Ga₃Y₃Si₂ in Cmcm by DFT (r2SCAN) => shear elastic modulus 50.1 GPa, Young's modulus 125 GPa, Poisson ratio 0.25, volumetric mass density 5.30 g cm⁻³, bulk modulus of elasticity 80.5 GPa, universal elastic anisotropy (A_U) 0.51
C₆H₄Cl₃NO₂S in P2₁/c by r2SCAN+rVV10 => C 2p orbital occupancy per atom 2.8, centroid of the occupied C 2p PDOS (E_VBM = 0) -4.37 eV, H 1s orbital occupancy per atom 0.7, centroid of the occupied H 1s PDOS (E_VBM = 0) -5.39 eV, O 2p orbital occupancy per atom 4.7, centroid of the occupied O 2p PDOS (E_VBM = 0) -3.49 eV